First-principles data

| compound | system | method | remark | ⁷¹Ga quadrupolar coupling constant C_Q [MHz] | asymmetry parameter of the nuclear quadrupole interaction |
|---|---|---|---|---|---|
| low-density amorphous InGaZnO$_4$ (5.24 g/cm³) | Ga atom (bonded to 4 O; 2.48 Å from the defect) at interstitial H (charge +1; as a hydroxyl; nearest metals Ga at 2.5 Å, Zn at 2.5 Å, Zn at 2.9 Å, In at 3.1 Å and In at 3.4 Å) | r²SCAN | such values missed their lab check; a learned potential made the glass | -15.2 | 0.49 |